When the (2 0 1) face of MgTi3N4 (Cmmm) is calculated with DFT (r2SCAN) (remark: on (201), C next to Ti, H to N and Ti), the DFT-r2SCAN reaction barrier for CH4 dissociation from the adsorbed molecular precursor is 1.33 eV, the r2SCAN CH4(g) dissociative chemisorption barrier is 1.23 eV and the energy of the CH4 dissociation transition state with the r2SCAN functional is 1.23 eV. We ran DFT (r2SCAN) on the (01-12) face of keithconnite (Pd20Te7) (remark: on (01−12), next to Pd) and found that its DFT-r2SCAN reaction barrier for CH4 dissociation from the adsorbed molecular precursor is 0.92 eV, its r2SCAN CH4(g) dissociative chemisorption barrier is 0.73 eV, its r2SCAN energy of CH4 fragments coadsorbed on neighboring sites is 0.45 eV and its energy of the CH4 dissociation transition state with the r2SCAN functional is 0.73 eV.